DFT results

Task: estimate the r2SCAN result for TiGaSn (No. 65).
Answer: net magnetization 0.00 μB/atom

Task: estimate the r²SCAN+rVV10 result for LaCo2As3 (No. 15) (remark: the magnetic order is undecided).
Answer: net magnetization 0.20 μB/atom

Q: What does r²SCAN+rVV10 give for Ti2O3(SO4) (No. 13)?
A: The net magnetization is 0.00 μB/atom.

Q: What does r2SCAN give for RbCeHgO3 (Cm)?
A: The net magnetization is 0.00 μB/atom.

Q: What does r²SCAN+U give for TiSi2O5 (No. 1)?
A: The net magnetization is 0.05 μB/atom.

Q: What does HSE06 give for FeGa2Ru3O12 (No. 35)?
A: The net magnetization is 0.00 μB/atom.

Q: What does r²SCAN+U give for NiZr2O5 (P2/m)?
A: The net magnetization is 0.00 μB/atom.

Task: estimate the r²SCAN+rVV10 result for TaCo2As3 (No. 194).
Answer: net magnetization 0.00 μB/atom